Computed values

Q: What does r2SCAN+rVV10 shifted to the HSE06 gap give for C10H9BrClNO2 (P2_1, #4)?
A: The refractive index at long wavelengths is 1.78, the electronic permittivity is 3.15, the refractive index at 589 nm is 1.81, the birefringence at long wavelengths is 0.170, the birefringence at 589 nm is 0.198 and the Abbe number is 29.